Simulation summary

SrCa₈Sb₆ (space group R-3), holes in the valence band
functional: r2SCAN + spin-orbit coupling
Seebeck coefficient at 600 K (doping 1e+18 per cm³): 536 μV/K
Seebeck coefficient at 600 K (doping 1e+19 per cm³): 340 μV/K
Seebeck coefficient at 600 K (doping 1e+20 per cm³): 160 μV/K
Seebeck coefficient at 600 K (doping 1e+21 per cm³): 48 μV/K

NiP₂O₆ (space group C2/c), at T = 300 K
functional: r2SCAN+U
frequency below which heat is carried in 100 nm grains (50%): 120 cm-1
frequency below which heat is carried in 100 nm grains (90%): 338 cm-1

Ba2SrY2Cu2PtO10 (space group C2/m)
functional: r2SCAN and HSE06
highest polar longitudinal frequency: 681 cm-1

ordered Hf₀.₂₅Zr₀.₇₅S₂ (space group R-3m), holes in the valence band
functional: HSE06 + spin-orbit coupling
Seebeck coefficient at 300 K (doping 1e+18 per cm³): 608 μV/K
Seebeck coefficient at 300 K (doping 1e+19 per cm³): 410 μV/K
Seebeck coefficient at 300 K (doping 1e+20 per cm³): 213 μV/K
Seebeck coefficient at 300 K (doping 1e+21 per cm³): 58 μV/K

BaMgMo₂O₈ (space group P-3m1)
functional: r2SCAN
energy above hull: 19 meV/atom
cohesive energy: 5.75 eV/atom
density: 3.96 g/cm³

MAX-phase Ti₂GaN
functional: r2SCAN
plasma energy (a): 3.9 eV
plasma energy (c): 3.6 eV

CuAl₃P₂Se₂ (space group P-4m2), conduction electrons
functional: HSE06 + spin-orbit coupling
Seebeck coefficient at 900 K (doping 1e+18 per cm³): -616 μV/K
Seebeck coefficient at 900 K (doping 1e+19 per cm³): -418 μV/K
Seebeck coefficient at 900 K (doping 1e+20 per cm³): -228 μV/K
Seebeck coefficient at 900 K (doping 1e+21 per cm³): -81 μV/K

Li(H₂SeO₃)(HSeO₃) (space group Pc), conduction electrons
functional: HSE06 + spin-orbit coupling
Seebeck coefficient at 900 K (doping 1e+18 per cm³): -753 μV/K
Seebeck coefficient at 900 K (doping 1e+19 per cm³): -555 μV/K
Seebeck coefficient at 900 K (doping 1e+20 per cm³): -358 μV/K
Seebeck coefficient at 900 K (doping 1e+21 per cm³): -166 μV/K